Calculations on thermal ALD of Ru on Ru(10-11) from Ru(CH2CHCHCH2)(PhEt), then O3 (doses: 10 Pa for 2 s then 100 Pa for 10 s, with 5 s purges, PhEt: ethylbenzene) with a mean-field microkinetic model on r2SCAN+rVV10//rev-vdW-DF2 (worse than guessing on published processes) (remark: this model missed its lab check; the precursor already loosens a ligand as it lands; the model has no sink for the precursor's carbon, so any that stays limits growth; no sign that the precursor is stable; saturation is unsure, as dense layers rebuild the surface) yield an ALD process window, max. temperature (50–400 °C scanned) of 400 °C. Calculations on Ni in solid solution in ScAl in Pm-3m (rich limits set by the pure elements or spontaneous vacancies, ignoring other compounds) with r²SCAN (remark: this method missed its lab check; may not be converged with the cell's size; this route is in doubt) yield a Sc-rich equilibrium activation enthalpy of diffusion via V_Sc, with its most stable site as the zero of energy of 4.16 eV and an activation energy for Sc-vacancy-mediated diffusion at equilibrium under Al-rich conditions, referenced to the most stable site of 1.99 eV. Calculations on the reaction Zr-O + H2S → Zr-SH + H-O of one molecule with one Zr-O bond in amorphous phase of ZrO2 (at one 2.01 Å bond picked for a low transition state, with the attacked Zr bonded to 6 O, and the leaving O to 3 Zr at angles of 99° and 151° to the bond) with PBE0-D3(BJ) on r2SCAN+rVV10 geometries (remark: a learned potential made the glass; the attacked bond doesn't fully break) yield a calculated supercell band gap at Γ in the product state of 5.66 eV. Calculations on an O atom (bonded to 3 Ga; 3.83 Å from the defect) at an O vacancy holding one H (charge +1; as H on metal; the missing O was bonded to 3 Ga; nearest metals Ga at 1.6 Å, Ga at 1.9 Å, Ga at 3.0 Å, Ga at 3.2 Å and Ga at 3.6 Å) in amorphous Ga-Zn-O with Ga:Zn = 5:1 with r²SCAN (remark: not checked against measurements; a learned potential made the glass; includes a lasting rearrangement of the glass; without the cell's charged background, about 0.2 eV higher per unit of positive charge; with the core hole its sign may differ) yield an O 1s XPS binding energy shift (initial-state approximation) referenced to the mean of all O sites in the defect-free film of 0.59 eV and a ΔEB(O 1s, initial state) with respect to the same site in the defect-free cell of 0.12 eV. Calculations on a Ga atom (bonded to 5 O; to 4 O without the defect; 2.19 Å from the defect) at an O vacancy (charge +2; the missing O was bonded to 3 Ga; nearest metals Ga at 2.2 Å, Ga at 2.6 Å, Ga at 2.6 Å, Ga at 3.1 Å and Ga at 3.2 Å) in amorphous In-Ga-O with In:Ga = 1:2 with r²SCAN (remark: not checked against measurements; a learned potential made the glass; includes a lasting rearrangement of the glass; without the cell's charged background, about 0.2 eV higher per unit of positive charge; with the core hole its sign may differ) yield a Ga 1s XPS binding energy shift (initial-state approximation) referenced to the mean of all Ga sites in the defect-free film of 0.04 eV and a ΔEB(Ga 1s, initial state) with respect to the same site in the defect-free cell of -0.16 eV. Calculations on gaseous NSi2H6 (name: disilylaminyl radical) with binary-encounter-Bethe (BEB) theory on G0W0 levels//ωB97X-D3(BJ) (remark: not checked against measurements) yield a total electron impact ionisation cross-section at 12 eV of 0.209 Å², a total electron impact ionisation cross-section at 15 eV of 1.47 Å², a total electron impact ionisation cross-section at 20 eV of 4.21 Å², a total electron impact ionisation cross-section at 30 eV of 7.91 Å², a total electron impact ionisation cross-section at 50 eV of 10.4 Å² and a total electron impact ionisation cross-section at 70 eV of 10.7 Å². With RPBE at r2SCAN's lattice, we obtain for a F_{i}-Be_{Ga} pair in wurtzite GaN (charge 0, C1 symmetry, local vibrational mode: the highest of 5) (remark: may lie within the host's longitudinal optical band) a ν_harm of 752 cm^-1. With r2SCAN molecular dynamics, we obtain for the recoil ejection of AlBr from the surface of clean Al(110) surface after addition of 4.4 Br/nm² (kick along the outward normal to the group AlBr as a whole, which has 7 Al-Al bonds to the surface and whose Al lies 2.31 Å below the highest atom, 0.90 nm² cell at 0 K, one trajectory after a recoil of 3.15 eV) a magnetic moment enclosed by the atom-centred spheres of the AlBr at a simulation time of 280.33 fs of 0.00 μB and a magnetic moment enclosed by the atom-centred spheres of the AlBr at a simulation time of 381.62 fs of 0.00 μB. With RPBE//rev-vdW-DF2, we obtain for the reaction AlH2Br* → AlH2* + Br* on W(110) an Ea from the adsorbed reactant of 0.80 eV and a saddle-point energy with respect to the gaseous reactant of -2.11 eV. Calculations on the aqueous-phase reaction in which ClO⁻ oxidizes the Ge-Ge bond of the germanium model cluster GeH(GeH3)2-GeH3 (3 further explicit waters, etchant at 1 mol/L, one-step oxidation) with r2SCAN-D4/SMD//B3LYP-D4 (remark: this method missed its lab check) yield a Gibbs free energy of association of the separated reactants into the reactant complex at 25 °C of 25.7 kJ/mol, a Gibbs energy of the transition state relative to the separated reactants (2 Ge-O bonds form, Ge-Ge breaks and O-Cl breaks, 25 °C) of 86.9 kJ/mol and a relative free energy of the product complex (PC) at 25 °C, with the sum of the isolated reactants set to zero of -284.2 kJ/mol. Calculations on fcc Cu Σ27 (115)[1-10] STGB with Mg (1.0 solute atoms per nm²) with RPBE (remark: the same calculation in r2SCAN missed its lab check; may depend on the cell's size) yield an impurity segregation energy at its preferred segregation site, relative to its preferred site in bulk copper (negative if bound) of -0.43 eV. With r2SCAN+rVV10, we obtain for a lone Ir ad-atom on Zn(0001) (remark: this method missed its lab check on metal adatoms; one such structure, met by chance) an adsorption energy referenced to the free atom, for the incorporated or reconstructed state of -7.592 eV. Calculations on the reaction Zr(HCOO)2* + F* + HCOOH(g) → Zr(HCOO)3* + HF(g) at the added Zr atom (originally bonded to 6 F) on β-ZrF4(100) decorated with a single ZrF4 unit (1.54 nm² cell) with r2SCAN+rVV10 (remark: not checked against measurements) yield a ligand-uptake reaction energy of -0.07 eV. With r2SCAN-D4/SMD//B3LYP-D4, we obtain for the aqueous cleavage of the Si-Br bond of Si(SiH3)3-Br (a cluster model of silicon after a halogen's etch) by HO2⁻ (keeping its O-O bond) (3 further explicit waters, etchant at 1 mol/L, associative path) (remark: this method missed its lab check; rough, as its top isn't a saddle) a largest free energy barrier at 25 °C measured from the reactants or any preceding minimum of 19.8 kJ/mol and a log10(k_Eyring/s⁻¹) per bond at 25 °C with 1 mol/L etchant of 9.3. Calculations on an O atom (bonded to 2 Ga and 1 Zn; 3.24 Å from the defect) at an O vacancy (charge 0; the missing O was bonded to 2 Ga and 1 Zn; nearest metals Ga at 1.4 Å, Ga at 1.5 Å, Zn at 2.1 Å, Zn at 3.1 Å and Ga at 3.1 Å) in amorphous Ga-Zn-O with Ga:Zn = 2:1 with r²SCAN (remark: such values missed their lab check; a learned potential made the glass) yield a NQCC C_Q for ¹⁷O of 5.22 MHz and a η (EFG) of 0.78. Calculations on Fe_{Si} in 3C-SiC (net spin 2 μB at charge +2 and 1 μB at charge +1) with r²SCAN (remark: the spin is unsure; one charge would lose its carrier to a band; this method missed its lab check) yield a (+/2+) CTL above the VBM of -0.02 eV and a (+/2+) CTL below the CBM of 1.74 eV. With harmonic transition-state theory on r2SCAN+rVV10//rev-vdW-DF2, we obtain for the reaction TiCpCl3* → TiCl3* + (Cp)* on Si-terminated C54-TiSi2(111) precovered with 17.6 Ti per nm² (1.36 nm² cell) (remark: the same calculation in rev-vdW-DF2 missed its lab check on clean surfaces' barriers; may include the slab's own magnetism; DFT didn't follow the whole path; may be too fast, as any rise to the separated fragments isn't counted) a log10 of the reactive sticking probability at 300 °C of 0.0. With HSE06 ΔSCF on r2SCAN+rVV10 geometries, we obtain for an F atom (bonded to Si of the surface) of reacted SiF4 (split into F3Si (on N and Si) and F (on Si)) on bare (0001) β-Si3N4 (coverage 0.67 per nm²) (remark: its lab check passed, but had no case like this; the surface is metastable, as it has a lower form; other products may be lower) a F 1s BE (vs. E_vac of the adsorbate-free surface, one-point calibration to experiment) of 691.74 eV. With PBEsol ΔSCF on r2SCAN+rVV10 geometries, we obtain for a Hf atom (in Cl4Hf; bonded to 4 Cl, and to 2 S of the surface) of reacted HfCl4 (turned into Cl4H2HfS (with H2S from the slab, on S and Zn)) on zinc-blende ZnS(110) surface with one H2S for every top-layer Zn, a third of them dissociated into SH and H (coverage 0.82 per nm²) (remark: not checked against measurements; the surface is metastable, as it has a lower form; other products may be lower; less sure, as electrons probably drifted into a level that the hole pulls down; less sure for a transition metal in a compound) a Hf 4f7/2 BE shift from Hf with 4 bonded Cl neighbors in HfCl4 vapor of -2.21 eV. Calculations on a Hf_{Al}-Hf_{Al} pair in theta-Al2O3 (in its lowest form at each charge) with r²SCAN (remark: the pair may not be bound; not checked against measurements) yield a lowest principal value of the elastic dipole tensor for q = +2, EF = E_VBM (positive = expansive) of 23.4 eV, a middle principal elastic dipole moment at charge +2, Fermi level at VBM (sign convention: positive expands the crystal) of 26.8 eV and a largest eigenvalue of the defect force-dipole tensor at charge +2, with the Fermi level at the valence band edge (positive when the defect expands the lattice) of 32.2 eV. With RPBE//rev-vdW-DF2, we obtain for dissociation of adsorbed Al(C2H5)2I into adsorbed Al(C2H5)I and C2H5 on Al/Cu-terminated η2-CuAl(001) (axis setting b < c < a) (remark: this method puts whole depositions too far uphill) a ΔrE for separately adsorbed species of -0.29 eV. Calculations on a C atom (in C10H8Mg; bonded to 2 C and Mg, and to 3 Ta of the surface; one of 2 alike) of reacted MgCp2 (split into C10H8Mg (on Ta) and 2 × H (on Ta)) on bare Ta(110) (coverage 0.81 per nm²) with RPBE ΔSCF on r2SCAN+rVV10 geometries (remark: its lab check passed, but had no case like this; other products may be lower) yield a C 1s BE (vs. EF, one-point calibration to experiment) of 283.73 eV. With r2SCAN-D4/SMD//B3LYP-D4, we obtain for hydrolysis of the In–P bond in the InP cluster model In(OH)2(H2O)-PH2 by H2O in aqueous solution (4 further explicit waters, in pure water, hydrolysis) (remark: this method missed its lab check; the change with temperature is unreliable; the metal has fewer neighbors than in many solids, so may react far more easily than its film; the metal may hold too few waters; ωB97M-V's barriers on metals are below measured ones) a log10 of the per-bond transition state theory rate in s⁻¹ at 80 °C in pure H2O of 0.3 and a log10 of the per-bond transition state theory rate in s⁻¹ at 160 °C in pure H2O of 1.7. With RPBE, we obtain for an ordered alloy formed by replacing 1 out of every 16 Mo atoms with Nb in Mo in Im-3m (neutral Mo15Nb cell of symmetry Pm-3m) an average lattice parameter a referred to the host unit cell of 3.185 angstrom.